DFT results

LiBGeO4 (space group I-4), +1.5% shear strain between [110] and [001] by DFT-PBE => mean nearest-neighbor separation 1.601 Å, shortest center-to-vertex distance in the B coordination polyhedron 1.481 Å, d_max from B to its first coordination shell 1.489 Å
NbMoS₃Se (space group P3m1), biaxially strained by -1.2% in the (101̄0) plane by rev-vdW-DF2 => volume per atom 18.8 A^3/atom
HfTiMo₂N₄ (hafnium titanium molybdenum nitride) (space group Pmm2) by revPBE => density of states within about 0.2 eV of the Fermi energy 0.279 states/eV per atom
MgCdZn4O6 (space group Cm) by DFT-HSE06 => calculated VBM–CBM gap 2.38 eV
Bi₂ScTiO₆ (bismuth scandium titanium oxide) (space group I4/m) by MACE-MPA-0 (machine-learned potential) => volume per atom 12.8 A^3/atom
Si₈C₅Ge₃ (space group Pm), at p = 5 GPa by DFT-r2SCAN => cell length a 6.462 Å, b 2.936 Å, unit-cell edge length c 11.13 Å, mass per unit volume 4.019 g cm⁻³, mean nearest-neighbor separation 1.893 Å, shortest center-to-vertex distance in the Si coordination polyhedron 1.835 Å
Ba2BiPbO6 (space group C2/m) by DFT-PBEsol => volume per atom 16.5 A^3/atom
Sb₄Al₂P₃As₃ (space group P3m1) by SevenNet-l3i5 (machine-learned potential) (remark: without LO-TO splitting) => top zone-centre optical mode 429 cm^-1
Sb₂Se₂Te (space group R3̄m), +2% biaxial strain parallel to (0001), zero out-of-plane strain by PBE+D3(BJ) => frequency of the lowest Γ-point optical mode (negative values denote imaginary frequencies) 54.45 cm^-1
Nd-Fe-Al compound Nd₂Fe₁₅Al₂ (space group R3̄m) by DFT-PBE => ΔEf -0.04 eV/atom
Ni-Pt-Cd-Al compound NiPtCd₂Al₈ (space group P2/m), biaxially strained by -0.75% in the (001) plane by DFT-PBEsol => density of states within about 0.4 eV of the Fermi energy 0.306 states/eV per atom, ΔE vs. the undeformed cell 1.158 meV per atom, half-trace of the in-plane stress tensor (compression negative) -1.312 GPa
LaSb₅O₁₂ (space group R3̄m) by DFT (LDA) (remark: doubtful) => hole effective mass mh* harmonically averaged over directions 2.013 mₑ
BaAl₂SnO₆ (barium aluminum tin oxide) (space group I4̄2m) by PBE0@PBE => calculated min. direct gap 3.045 eV
Ba₃PbO (barium lead oxide) (space group Pm3̄m), constrained to the Sr₃PbO lattice by PBE+D3(BJ) => bulk elastic modulus 80 GPa
InGaP2 (space group P3m1), +2% uniaxial strain along [0001] by GFN1-xTB (tight binding) => ΔE vs. the undeformed cell 3.768 meV per atom, stress along the uniaxial loading direction (positive for tension) 2.497 GPa
SnGeSi₁₂ (space group R3m), biaxially strained by +1.5% in the (0001) plane by DFT-r2SCAN => volume per atom 21.8 A^3/atom